Relaxed structures from a DFT study of Si at the Σ7 (321)[-111] symmetric tilt grain boundary in bcc W

They can include metastable forms and reference structures, such as a clean host or a free molecule. Learned potentials proposed many of the starting structures, and made any amorphous part.

A periodic cell (SiW149), relaxed in r2SCAN with the first 20 atoms held:
150
Lattice="7.3185 6.8458 0 -6.4037 6.8458 0 0 0 25.9923" pbc="T T T"
W 0.449 1.199 0.609
W -3.21 8.045 0.609
W -0.466 8.045 0.609
W 2.279 8.045 0.609
W 5.023 8.045 0.609
W -3.27 3.723 1.105
W -0.526 3.723 1.105
W 2.218 3.723 1.105
W -1.441 10.569 1.105
W 1.303 10.569 1.105
W -4.956 8.118 24.26
W -2.211 8.118 24.26
W 0.534 8.118 24.26
W 3.278 8.118 24.26
W 6.022 8.118 24.26
W -4.142 5.716 25.335
W -1.397 5.716 25.335
W 1.347 5.716 25.335
W 4.092 5.716 25.335
W 0.432 12.562 25.335
W -4.159 6.094 2.158
W -1.416 6.094 2.158
W 1.331 6.094 2.159
W 4.073 6.093 2.16
W 0.415 12.939 2.159
W -1.405 1.744 3.023
W 1.339 1.743 3.024
W -2.32 8.59 3.024
W 0.425 8.591 3.025
W 3.17 8.59 3.023
W -2.333 4.159 3.785
W 0.411 4.158 3.782
W 3.156 4.158 3.789
W -0.503 11.003 3.788
W 2.24 11.004 3.787
W -5.997 6.609 4.682
W -3.252 6.61 4.683
W -0.507 6.609 4.684
W 2.236 6.609 4.685
W 4.981 6.609 4.684
W -0.506 2.223 5.531
W 2.238 2.224 5.534
W -1.421 9.068 5.534
W 1.323 9.067 5.532
W 4.067 9.067 5.531
W -4.168 4.655 6.348
W -1.419 4.656 6.345
W 1.327 4.656 6.347
W 4.069 4.653 6.349
W 0.401 11.503 6.358
W -5.074 7.118 7.211
W -2.332 7.123 7.212
W 0.412 7.12 7.211
W 3.16 7.115 7.211
W 5.906 7.117 7.208
W -2.332 2.71 8.087
W 0.42 2.718 8.096
W -3.241 9.566 8.104
W -0.489 9.554 8.104
W 2.248 9.56 8.094
W -0.515 5.136 8.844
W -3.255 5.14 8.86
W 2.233 5.136 8.867
W 4.962 5.147 8.885
W 1.314 11.986 8.868
W -0.475 0.792 9.747
W -4.147 7.633 9.746
W 4.1 7.627 9.75
W -1.409 7.641 9.751
W 1.372 7.608 9.761
W -1.37 3.176 10.728
W 0.45 10.021 10.735
W 3.2 10.018 10.735
W 1.387 3.206 10.765
W -2.292 10.032 10.779
W 0.342 5.618 11.234
Si 3.029 5.637 11.22
W -5.122 5.602 11.259
W -2.377 5.608 11.254
W 5.816 5.611 11.273
W 0.475 1.137 12.347
W -0.424 7.974 12.346
W 2.323 7.969 12.339
W 5.059 7.986 12.341
W -3.186 7.974 12.353
W 1.429 5.584 13.526
W 4.136 5.562 13.516
W -4.096 5.615 13.593
W -1.34 5.61 13.587
W 0.48 12.467 13.588
W -0.388 3.095 14.099
W 2.353 3.084 14.113
W -1.296 9.94 14.073
W 1.454 9.944 14.081
W 4.191 9.943 14.1
W 0.504 0.723 15.145
W -3.145 7.568 15.148
W -0.393 7.562 15.133
W 2.342 7.564 15.122
W 5.07 7.559 15.122
W -2.245 5.085 16
W 0.505 5.087 15.984
W 3.249 5.083 15.964
W -0.427 11.929 15.987
W 2.325 11.932 16.003
W -1.323 2.672 16.764
W 1.423 2.675 16.768
W -2.233 9.519 16.762
W 0.508 9.517 16.759
W 3.251 9.516 16.76
W 1.432 7.069 17.649
W 4.171 7.069 17.65
W -4.061 7.073 17.663
W -1.313 7.072 17.659
W 6.913 7.073 17.657
W -3.152 4.62 18.505
W -0.407 4.621 18.501
W 2.338 4.622 18.501
W -1.325 11.468 18.5
W 1.419 11.466 18.502
W 0.504 2.192 19.325
W -3.153 9.039 19.324
W -0.408 9.037 19.323
W 2.335 9.037 19.322
W 5.079 9.038 19.322
W -4.991 6.583 20.188
W -2.245 6.583 20.186
W 0.5 6.583 20.185
W 3.244 6.583 20.184
W 5.987 6.582 20.186
W -1.336 4.145 21.066
W 1.409 4.145 21.063
W 4.153 4.145 21.066
W 0.493 10.99 21.067
W 3.238 10.991 21.066
W -0.413 1.722 21.845
W -4.071 8.567 21.845
W -1.327 8.566 21.844
W 1.418 8.567 21.845
W 4.161 8.566 21.844
W -3.181 6.091 22.728
W -0.436 6.091 22.727
W 2.308 6.09 22.727
W 5.052 6.091 22.728
W 1.393 12.936 22.728
W -2.293 3.7 23.702
W 0.451 3.7 23.702
W 3.196 3.7 23.699
W -0.463 10.545 23.702
W 2.281 10.545 23.701

A periodic cell (SiW149), relaxed in r2SCAN with the first 20 atoms held:
150
Lattice="7.3185 6.8458 0 -6.4037 6.8458 0 0 0 25.9923" pbc="T T T"
W 0.449 1.199 0.609
W -3.21 8.045 0.609
W -0.466 8.045 0.609
W 2.279 8.045 0.609
W 5.023 8.045 0.609
W -3.27 3.723 1.105
W -0.526 3.723 1.105
W 2.218 3.723 1.105
W -1.441 10.569 1.105
W 1.303 10.569 1.105
W -4.956 8.118 24.26
W -2.211 8.118 24.26
W 0.534 8.118 24.26
W 3.278 8.118 24.26
W 6.022 8.118 24.26
W -4.142 5.716 25.335
W -1.397 5.716 25.335
W 1.347 5.716 25.335
W 4.092 5.716 25.335
W 0.432 12.562 25.335
W -4.16 6.084 2.159
W -1.415 6.082 2.157
W 1.329 6.083 2.159
W 4.074 6.083 2.158
W 0.414 12.928 2.158
W -1.406 1.726 3.024
W 1.338 1.726 3.024
W -2.321 8.572 3.023
W 0.423 8.572 3.024
W 3.169 8.572 3.024
W -2.335 4.137 3.785
W 0.409 4.136 3.785
W 3.154 4.137 3.786
W -0.506 10.982 3.785
W 2.238 10.982 3.785
W -6.001 6.581 4.682
W -3.257 6.58 4.68
W -0.51 6.582 4.683
W 2.234 6.58 4.683
W 4.977 6.582 4.684
W -0.51 2.188 5.531
W 2.234 2.188 5.529
W -1.424 9.034 5.529
W 1.322 9.034 5.529
W 4.064 9.033 5.531
W -4.172 4.618 6.35
W -1.425 4.616 6.346
W 0.403 11.464 6.349
W 1.322 4.618 6.352
W 4.066 4.618 6.353
W -5.082 7.073 7.212
W -2.336 7.072 7.207
W 0.413 7.07 7.209
W 3.156 7.072 7.219
W 5.897 7.071 7.214
W -2.334 2.663 8.095
W 0.409 2.667 8.092
W -3.25 9.515 8.087
W -0.499 9.511 8.088
W 2.241 9.511 8.091
W -3.259 5.088 8.866
W -0.509 5.091 8.869
W 2.237 5.09 8.879
W 4.97 5.09 8.885
W 1.3 11.937 8.885
W -4.158 7.566 9.741
W -1.406 7.565 9.733
W -0.501 0.716 9.758
W 1.347 7.558 9.751
W 4.078 7.561 9.762
W -1.387 3.119 10.73
W 1.357 3.123 10.724
W -2.303 9.953 10.688
W 0.439 9.963 10.723
W 3.187 9.971 10.721
W -5.132 5.55 11.28
W 5.806 5.529 11.328
W -2.382 5.551 11.272
W 0.362 5.557 11.271
W 3.113 5.536 11.36
W 0.459 1.128 12.337
W -3.204 7.963 12.323
W -0.46 7.969 12.335
W 2.282 7.984 12.342
W 5.024 7.952 12.361
W -4.109 5.673 13.611
W -1.362 5.671 13.606
W 1.409 5.675 13.597
Si 4.177 5.716 13.648
W 0.473 12.544 13.623
W -1.278 10.005 14.028
W -0.375 3.155 14.091
W 2.387 3.191 14.078
W 1.452 10.014 14.096
W 4.192 10 14.094
W 0.526 0.806 15.145
W -3.146 7.64 15.136
W -0.404 7.643 15.129
W 2.357 7.627 15.118
W 5.096 7.635 15.138
W -2.246 5.139 16.006
W 0.497 5.137 16.006
W 3.249 5.138 15.974
W -0.438 11.989 15.982
W 2.327 11.985 16.012
W -1.32 2.725 16.771
W 1.429 2.732 16.761
W -2.231 9.575 16.758
W 0.518 9.565 16.751
W 3.259 9.57 16.767
W 1.434 7.12 17.646
W -4.057 7.123 17.66
W -1.314 7.126 17.656
W 4.175 7.117 17.658
W 6.922 7.122 17.662
W -3.15 4.662 18.507
W -0.403 4.665 18.504
W 2.341 4.664 18.505
W -1.321 11.507 18.501
W 1.417 11.51 18.496
W 0.508 2.231 19.325
W -3.151 9.077 19.321
W -0.405 9.075 19.321
W 2.336 9.074 19.324
W 5.082 9.075 19.325
W -4.987 6.615 20.188
W -2.243 6.616 20.185
W 0.501 6.614 20.184
W 3.246 6.615 20.182
W 5.991 6.614 20.186
W -1.335 4.171 21.068
W 1.41 4.171 21.066
W 4.155 4.17 21.063
W 0.494 11.016 21.065
W 3.237 11.016 21.064
W -0.411 1.743 21.846
W -4.071 8.589 21.845
W -1.326 8.589 21.844
W 1.418 8.588 21.844
W 4.163 8.588 21.845
W -3.179 6.104 22.727
W -0.435 6.105 22.724
W 2.31 6.104 22.726
W 5.052 6.106 22.725
W 1.394 12.95 22.727
W -2.293 3.707 23.697
W 0.452 3.707 23.7
W 3.197 3.708 23.698
W -0.464 10.553 23.698
W 2.28 10.553 23.699

A periodic cell (SiW150), relaxed in r2SCAN with the first 20 atoms held:
151
Lattice="7.3185 6.8458 0 -6.4037 6.8458 0 0 0 25.9923" pbc="T T T"
W 0.449 1.199 0.609
W -3.21 8.045 0.609
W -0.466 8.045 0.609
W 2.279 8.045 0.609
W 5.023 8.045 0.609
W -3.27 3.723 1.105
W -0.526 3.723 1.105
W 2.218 3.723 1.105
W -1.441 10.569 1.105
W 1.303 10.569 1.105
W -4.956 8.118 24.26
W -2.211 8.118 24.26
W 0.534 8.118 24.26
W 3.278 8.118 24.26
W 6.022 8.118 24.26
W -4.142 5.716 25.335
W -1.397 5.716 25.335
W 1.347 5.716 25.335
W 4.092 5.716 25.335
W 0.432 12.562 25.335
W -4.145 6.094 2.142
W -1.401 6.095 2.142
W 1.344 6.095 2.141
W 4.089 6.094 2.141
W 0.429 12.939 2.142
W -1.389 1.745 3.001
W 1.356 1.745 3.002
W -2.303 8.592 3.002
W 0.441 8.593 3.003
W 3.184 8.592 3.004
W -2.316 4.16 3.758
W 0.43 4.159 3.757
W 3.176 4.161 3.759
W -0.484 11.006 3.762
W 2.257 11.007 3.761
W -0.483 6.613 4.649
W 2.261 6.613 4.649
W -5.973 6.609 4.652
W -3.228 6.612 4.652
W 5.006 6.61 4.652
W -0.478 2.222 5.488
W 2.272 2.223 5.485
W -1.389 9.072 5.492
W 1.349 9.074 5.496
W 4.093 9.069 5.486
W -4.136 4.659 6.311
W -1.393 4.658 6.297
W 1.361 4.66 6.3
W 4.105 4.661 6.308
W 0.442 11.506 6.316
W -5.038 7.116 7.169
W -2.295 7.12 7.167
W 0.449 7.131 7.163
W 3.193 7.125 7.168
W 5.937 7.115 7.168
W -2.298 2.714 8.02
W 0.473 2.707 8.002
W -3.184 9.556 8.021
W 2.282 9.573 8.049
W -0.462 9.569 8.054
W 5.028 5.144 8.829
W -3.218 5.153 8.818
W -0.466 5.159 8.769
W 2.294 5.162 8.796
W 1.364 11.988 8.838
W -0.437 0.766 9.692
W -4.088 7.604 9.705
W -1.364 7.636 9.713
W 4.12 7.624 9.706
W 1.387 7.666 9.694
W -1.372 3.167 10.47
W 1.484 3.176 10.506
W -2.234 10.024 10.686
W 0.494 10.035 10.703
W 3.235 10.021 10.699
W -2.313 5.585 11.242
W 3.172 5.64 11.225
W 0.449 5.717 11.154
W -5.073 5.615 11.256
W 5.894 5.636 11.252
W 0.506 1.182 12.314
W -3.145 7.992 12.332
W -0.399 8.004 12.349
W 2.351 8.004 12.343
Si 0.037 3.716 12.443
W 5.091 8.029 12.361
W -4.096 5.617 13.612
W -1.365 5.628 13.629
W 1.377 5.602 13.636
W 4.113 5.628 13.598
W 0.459 12.472 13.607
W -1.357 9.947 14.13
W 1.395 9.946 14.138
W 2.312 3.076 14.179
W 4.104 9.935 14.205
W -0.523 3.049 14.563
W 0.466 0.684 15.204
W -3.19 7.565 15.172
W -0.457 7.571 15.163
W 2.281 7.565 15.164
W 5.023 7.55 15.204
W 3.205 5.079 16.036
W -0.459 11.925 16.026
W 2.292 11.931 16.035
W -2.295 5.092 16.077
W 0.468 5.098 16.085
W -2.273 9.513 16.804
W 0.464 9.518 16.797
W 3.197 9.514 16.814
W -1.39 2.646 16.925
W 1.402 2.657 16.859
W -4.099 7.067 17.706
W -1.355 7.073 17.7
W 1.389 7.075 17.699
W 4.124 7.058 17.704
W 6.877 7.052 17.719
W -1.356 11.458 18.542
W 1.386 11.458 18.544
W -3.193 4.62 18.559
W -0.441 4.622 18.574
W 2.308 4.615 18.551
W 0.48 2.185 19.379
W -3.176 9.033 19.368
W -0.44 9.035 19.356
W 2.3 9.033 19.364
W 5.039 9.029 19.39
W -5.015 6.577 20.224
W -2.271 6.579 20.223
W 0.475 6.581 20.223
W 3.215 6.575 20.223
W 5.96 6.571 20.225
W -1.359 4.142 21.11
W 1.389 4.141 21.104
W 4.132 4.141 21.098
W 0.471 10.986 21.097
W 3.212 10.988 21.105
W -0.426 1.716 21.871
W -4.083 8.564 21.867
W -1.34 8.565 21.865
W 1.401 8.565 21.865
W 4.145 8.562 21.871
W -3.195 6.087 22.75
W -0.449 6.087 22.75
W 2.295 6.086 22.75
W 5.039 6.084 22.749
W 1.379 12.931 22.749
W -2.301 3.697 23.725
W 0.445 3.697 23.725
W 3.189 3.696 23.724
W -0.471 10.542 23.722
W 2.274 10.542 23.721

A periodic cell (SiW149), relaxed in r2SCAN with the first 20 atoms held:
150
Lattice="7.3185 6.8458 0 -6.4037 6.8458 0 0 0 25.9923" pbc="T T T"
W 0.449 1.199 0.609
W -3.21 8.045 0.609
W -0.466 8.045 0.609
W 2.279 8.045 0.609
W 5.023 8.045 0.609
W -3.27 3.723 1.105
W -0.526 3.723 1.105
W 2.218 3.723 1.105
W -1.441 10.569 1.105
W 1.303 10.569 1.105
W -4.956 8.118 24.26
W -2.211 8.118 24.26
W 0.534 8.118 24.26
W 3.278 8.118 24.26
W 6.022 8.118 24.26
W -4.142 5.716 25.335
W -1.397 5.716 25.335
W 1.347 5.716 25.335
W 4.092 5.716 25.335
W 0.432 12.562 25.335
W -4.155 6.087 2.156
W -1.411 6.087 2.156
W 1.333 6.087 2.157
W 4.079 6.087 2.156
W 0.419 12.932 2.156
W -1.401 1.732 3.022
W 1.343 1.732 3.022
W -2.316 8.579 3.022
W 0.428 8.579 3.022
W 3.172 8.579 3.021
W -2.329 4.145 3.783
W 0.416 4.144 3.783
W 3.16 4.145 3.783
W -0.499 10.991 3.783
W 2.245 10.991 3.784
W -5.991 6.593 4.68
W -3.247 6.593 4.681
W -0.504 6.593 4.68
W 2.241 6.593 4.679
W 4.986 6.592 4.678
W -0.5 2.201 5.526
W 2.244 2.201 5.527
W -1.416 9.047 5.527
W 1.329 9.047 5.526
W 4.073 9.047 5.525
W -4.158 4.634 6.345
W -1.415 4.633 6.345
W 1.33 4.633 6.344
W 4.074 4.632 6.345
W 0.415 11.478 6.346
W -5.066 7.09 7.209
W -2.325 7.09 7.213
W 0.418 7.092 7.209
W 3.165 7.091 7.205
W 5.911 7.09 7.205
W -2.318 2.685 8.084
W 0.427 2.684 8.087
W -3.235 9.53 8.092
W -0.492 9.53 8.089
W 2.255 9.532 8.085
W -3.241 5.112 8.871
W -0.5 5.111 8.864
W 2.242 5.11 8.863
W 4.989 5.108 8.863
W 1.335 11.958 8.867
W -0.476 0.739 9.741
W 1.351 7.591 9.742
W 4.095 7.587 9.738
W -4.136 7.592 9.763
W -1.401 7.592 9.762
W -1.37 3.14 10.706
W 1.377 3.137 10.725
W -2.283 9.979 10.735
W 0.464 9.99 10.713
W 3.211 9.983 10.714
W -5.097 5.563 11.294
W -2.363 5.564 11.282
W 0.369 5.568 11.275
W 3.122 5.569 11.267
W 5.872 5.572 11.266
W 0.48 1.131 12.331
W -0.414 7.99 12.348
W 2.319 7.975 12.336
W 5.053 7.976 12.344
W -3.178 7.985 12.426
W 1.377 5.641 13.609
W -4.092 5.694 13.641
W -1.372 5.695 13.644
W 4.135 5.656 13.607
W 0.468 12.495 13.612
W -0.388 3.141 14.079
W 2.347 3.166 14.085
W -1.322 9.972 14.121
W 1.439 9.99 14.076
W 4.185 9.996 14.09
W 0.493 0.762 15.142
W 2.324 7.615 15.145
W 5.089 7.623 15.147
Si -3.126 7.631 15.2
W -0.388 7.618 15.157
W -2.261 5.117 16.023
W 0.488 5.124 16.019
W 3.236 5.124 16.009
W -0.426 11.963 16.017
W 2.316 11.969 16.022
W 1.437 2.68 16.733
W -1.326 2.713 16.77
W -2.239 9.548 16.765
W 3.246 9.549 16.768
W 0.509 9.558 16.775
W -1.34 7.107 17.643
W -4.074 7.093 17.666
W 1.427 7.103 17.669
W 4.168 7.106 17.662
W 6.909 7.101 17.664
W -3.157 4.643 18.517
W -0.402 4.636 18.506
W 2.333 4.648 18.51
W -1.33 11.491 18.511
W 1.412 11.488 18.518
W 0.502 2.218 19.329
W -3.158 9.059 19.324
W -0.411 9.06 19.332
W 2.333 9.059 19.333
W 5.077 9.061 19.328
W -4.99 6.601 20.189
W -2.247 6.599 20.193
W 0.488 6.603 20.181
W 3.241 6.599 20.19
W 5.986 6.603 20.191
W -1.339 4.16 21.071
W 1.405 4.159 21.069
W 4.149 4.159 21.069
W 0.49 11.006 21.068
W 3.234 11.007 21.07
W -0.412 1.732 21.844
W -4.073 8.579 21.845
W -1.329 8.58 21.846
W 1.416 8.579 21.847
W 4.161 8.58 21.848
W -3.182 6.1 22.726
W -0.438 6.098 22.728
W 2.305 6.1 22.726
W 5.051 6.099 22.73
W 1.39 12.944 22.731
W -2.295 3.704 23.699
W 0.451 3.703 23.7
W 3.195 3.704 23.7
W -0.466 10.549 23.703
W 2.279 10.55 23.701

A periodic cell (SiW149), relaxed in r2SCAN with the first 20 atoms held:
150
Lattice="7.3185 6.8458 0 -6.4037 6.8458 0 0 0 25.9923" pbc="T T T"
W 0.449 1.199 0.609
W -3.21 8.045 0.609
W -0.466 8.045 0.609
W 2.279 8.045 0.609
W 5.023 8.045 0.609
W -3.27 3.723 1.105
W -0.526 3.723 1.105
W 2.218 3.723 1.105
W -1.441 10.569 1.105
W 1.303 10.569 1.105
W -4.956 8.118 24.26
W -2.211 8.118 24.26
W 0.534 8.118 24.26
W 3.278 8.118 24.26
W 6.022 8.118 24.26
W -4.142 5.716 25.335
W -1.397 5.716 25.335
W 1.347 5.716 25.335
W 4.092 5.716 25.335
W 0.432 12.562 25.335
W -4.154 6.084 2.152
W -1.41 6.085 2.155
W 1.336 6.086 2.152
W 4.08 6.085 2.152
W 0.421 12.931 2.153
W -1.399 1.731 3.018
W 1.345 1.728 3.017
W -2.314 8.575 3.018
W 0.432 8.577 3.018
W 3.175 8.578 3.02
W -2.327 4.143 3.781
W 0.416 4.14 3.777
W 3.162 4.141 3.777
W -0.495 10.988 3.777
W 2.249 10.988 3.781
W -5.988 6.59 4.675
W -3.244 6.59 4.677
W -0.499 6.588 4.674
W 2.244 6.59 4.671
W 4.991 6.59 4.674
W -0.495 2.199 5.522
W 2.249 2.197 5.516
W -1.408 9.042 5.513
W 1.331 9.044 5.526
W 4.082 9.042 5.522
W -4.153 4.627 6.341
W -1.411 4.629 6.342
W 1.33 4.631 6.332
W 4.078 4.629 6.324
W 0.425 11.473 6.334
W -5.065 7.082 7.203
W -2.317 7.082 7.198
W 0.431 7.081 7.2
W 3.173 7.089 7.194
W 5.915 7.079 7.204
W -3.235 9.526 8.05
W -2.312 2.675 8.09
W 0.426 2.673 8.074
W -0.493 9.525 8.08
W 2.268 9.519 8.075
W 2.248 5.103 8.832
W 4.99 5.113 8.828
W -3.24 5.097 8.863
W -0.497 5.101 8.856
W 1.339 11.951 8.859
W -0.469 0.728 9.749
W -4.116 7.601 9.736
W -1.385 7.58 9.729
W 1.367 7.565 9.737
W 4.102 7.566 9.751
Si -2.233 9.96 10.597
W -1.353 3.133 10.715
W 1.409 3.147 10.688
W 0.499 9.955 10.679
W 3.209 9.97 10.717
W 3.135 5.479 11.262
W 5.84 5.483 11.261
W -5.115 5.56 11.269
W -2.366 5.57 11.264
W 0.392 5.562 11.264
W 0.489 1.124 12.324
W 2.321 7.947 12.331
W -0.46 7.973 12.314
W 5.06 7.958 12.333
W -3.172 7.992 12.352
W -1.361 5.649 13.606
W -4.103 5.674 13.603
W 1.379 5.662 13.61
W 4.121 5.683 13.63
W 0.459 12.507 13.607
W -0.4 3.127 14.11
W 2.342 3.137 14.131
W -1.315 9.993 14.132
W 1.434 9.982 14.088
W 4.181 9.974 14.087
W 0.489 0.767 15.149
W -3.163 7.615 15.149
W -0.419 7.62 15.146
W 2.32 7.622 15.151
W 5.068 7.62 15.157
W -2.262 5.125 16.012
W 0.481 5.125 16.015
W 3.224 5.126 16.025
W -0.432 11.971 16.016
W 2.312 11.966 16.01
W -1.335 2.712 16.775
W 1.411 2.707 16.776
W -2.248 9.555 16.777
W 0.497 9.557 16.777
W 3.238 9.558 16.773
W -4.074 7.107 17.67
W -1.329 7.108 17.67
W 1.413 7.108 17.673
W 4.158 7.108 17.673
W 6.904 7.106 17.672
W 2.324 4.65 18.52
W -3.164 4.652 18.516
W -0.419 4.65 18.518
W -1.333 11.496 18.518
W 1.411 11.496 18.516
W 0.495 2.218 19.336
W -3.163 9.064 19.336
W -0.419 9.065 19.335
W 2.326 9.065 19.334
W 5.07 9.065 19.334
W -4.997 6.605 20.196
W -2.253 6.605 20.195
W 0.491 6.605 20.196
W 3.235 6.605 20.197
W 5.98 6.605 20.196
W -1.343 4.163 21.075
W 1.401 4.162 21.075
W 4.145 4.162 21.077
W 0.486 11.009 21.075
W 3.231 11.008 21.075
W -0.417 1.737 21.851
W -4.076 8.581 21.852
W -1.331 8.582 21.852
W 1.413 8.582 21.851
W 4.157 8.583 21.851
W -3.184 6.1 22.732
W -0.44 6.099 22.733
W 2.304 6.1 22.733
W 5.048 6.1 22.733
W 1.39 12.945 22.732
W -2.296 3.705 23.705
W 0.449 3.705 23.706
W 3.194 3.705 23.704
W -0.465 10.55 23.706
W 2.278 10.55 23.706

A periodic cell (SiW149), relaxed in r2SCAN with the first 20 atoms held:
150
Lattice="7.3185 6.8458 0 -6.4037 6.8458 0 0 0 25.9923" pbc="T T T"
W 0.449 1.199 0.609
W -3.21 8.045 0.609
W -0.466 8.045 0.609
W 2.279 8.045 0.609
W 5.023 8.045 0.609
W -3.27 3.723 1.105
W -0.526 3.723 1.105
W 2.218 3.723 1.105
W -1.441 10.569 1.105
W 1.303 10.569 1.105
W -4.956 8.118 24.26
W -2.211 8.118 24.26
W 0.534 8.118 24.26
W 3.278 8.118 24.26
W 6.022 8.118 24.26
W -4.142 5.716 25.335
W -1.397 5.716 25.335
W 1.347 5.716 25.335
W 4.092 5.716 25.335
W 0.432 12.562 25.335
W -4.157 6.087 2.155
W -1.414 6.087 2.157
W 1.331 6.088 2.156
W 4.074 6.088 2.157
W 0.415 12.933 2.155
W -1.404 1.734 3.021
W 1.34 1.733 3.021
W -2.321 8.579 3.022
W 0.425 8.579 3.022
W 3.17 8.579 3.021
W -2.334 4.145 3.784
W 0.412 4.145 3.783
W 3.155 4.145 3.783
W -0.505 10.99 3.782
W 2.24 10.992 3.783
W -5.997 6.593 4.677
W -3.253 6.593 4.681
W -0.509 6.592 4.68
W 2.234 6.594 4.681
W 4.981 6.593 4.678
W -0.505 2.201 5.528
W 2.238 2.202 5.529
W -1.421 9.049 5.527
W 1.324 9.047 5.526
W 4.069 9.049 5.526
W -4.166 4.634 6.347
W -1.418 4.634 6.347
W 1.323 4.635 6.344
W 4.068 4.634 6.344
W 0.408 11.479 6.345
W -5.075 7.09 7.205
W -2.329 7.09 7.208
W 0.408 7.094 7.216
W 3.16 7.091 7.208
W 5.904 7.092 7.206
W -2.326 2.688 8.089
W 0.417 2.689 8.093
W -3.247 9.533 8.089
W -0.495 9.531 8.085
W 2.247 9.531 8.086
W -3.25 5.108 8.863
W -0.503 5.105 8.868
W 2.237 5.113 8.862
W 4.978 5.109 8.861
W 1.317 11.951 8.859
W -0.491 0.746 9.74
W -4.158 7.591 9.735
W 1.347 7.59 9.739
W 4.087 7.596 9.748
W -1.417 7.599 9.765
W -1.384 3.158 10.725
W -2.281 9.988 10.707
W 0.458 9.991 10.723
W 3.198 9.98 10.726
W 1.377 3.118 10.757
W -5.12 5.581 11.257
W -2.378 5.59 11.261
W 0.376 5.578 11.267
W 3.113 5.566 11.272
W 5.858 5.561 11.266
Si -3.206 8.026 12.248
W 0.443 1.11 12.34
W 5.066 7.972 12.343
W -0.422 7.973 12.355
W 2.278 7.969 12.35
W -4.091 5.64 13.595
W -1.341 5.632 13.597
W 1.389 5.637 13.607
W 4.135 5.647 13.604
W 0.481 12.497 13.602
W -0.379 3.132 14.089
W 2.347 3.131 14.058
W -1.263 9.978 14.106
W 1.462 9.984 14.111
W 4.197 9.981 14.091
W -3.142 7.625 15.063
W -0.39 7.604 15.14
W 5.083 7.606 15.145
W 0.511 0.755 15.156
W 2.35 7.606 15.153
W -2.241 5.116 16.006
W 0.502 5.107 16.006
W 3.243 5.108 16.008
W -0.416 11.954 16.007
W 2.336 11.961 15.995
W -1.318 2.702 16.767
W 1.43 2.698 16.75
W -2.233 9.54 16.759
W 0.517 9.548 16.771
W 3.259 9.548 16.773
W -4.058 7.102 17.643
W -1.321 7.101 17.646
W 1.431 7.097 17.666
W 4.176 7.098 17.667
W 6.92 7.098 17.665
W -3.149 4.647 18.505
W -0.404 4.642 18.509
W 2.341 4.642 18.508
W -1.322 11.485 18.507
W 1.425 11.491 18.509
W 0.509 2.211 19.326
W -3.152 9.056 19.321
W -0.408 9.056 19.327
W 2.338 9.057 19.329
W 5.083 9.058 19.33
W -4.985 6.6 20.187
W -2.244 6.6 20.186
W 0.499 6.599 20.187
W 3.246 6.598 20.191
W 5.991 6.6 20.192
W -1.335 4.158 21.069
W 1.41 4.158 21.069
W 4.154 4.156 21.069
W 0.495 11.003 21.067
W 3.24 11.005 21.069
W -0.41 1.733 21.847
W -4.07 8.578 21.846
W -1.327 8.578 21.846
W 1.418 8.578 21.847
W 4.163 8.579 21.848
W -3.179 6.098 22.727
W -0.436 6.098 22.728
W 2.309 6.098 22.728
W 5.054 6.098 22.729
W 1.395 12.944 22.728
W -2.292 3.704 23.701
W 0.452 3.704 23.702
W 3.196 3.704 23.703
W -0.463 10.549 23.703
W 2.281 10.55 23.7
